Computed values

Experimentally, WSi2 (I4/mmm) has a work function of 4.62 eV.
Q: What does r2SCAN+rVV10//rev-vdW-DF2 give for tungsten disilicide (110) [I4/mmm, No. 139] (axes: 3.2 × 3.2 × 7.9 Å) (remark: not checked against measurements)?
A: The E_vac − EF is 4.33 eV.